* bare tetragonal W2N(001), of the β-Mo2N type, etch step HF(g) → F (on 1 W) + H (on 1 N) (HF splitting its H-F bond, starting over W and N), simulation cell with a 1.46 nm² cross-section parallel to the surface: r2SCAN+rVV10 (remark: the surface is metastable, as it has a lower form) Bader charge of the reacting N atom at the transition state -1.65 e, Bader charge of the reacting W atom at the transition state 1.16 e, Bader charge of the reacting F atom at the transition state -0.75 e, Bader charge of the reacting H atom at the transition state 0.63 e
* β-Si₃N₄(0001) at surface densities of 6.0 Cl nm⁻² and 6.0 NH nm⁻², etch step (*N)2SiCl2 + HF(g) → (*N)SiCl2F + *NH (HF breaking the Si-N back bond; once the site has reacted with 1 HCl; the site also has a dative bond to *NH2), computational cell spanning 1.50 nm² in the surface plane: r2SCAN+rVV10 (remark: charges from the smooth valence density) Bader charge of the reacting N atom at the transition state -2.16 e, Bader charge of the reacting Si atom at the transition state 2.95 e, Bader charge of the reacting F atom at the transition state -0.78 e, Bader charge of the reacting H atom at the transition state 0.62 e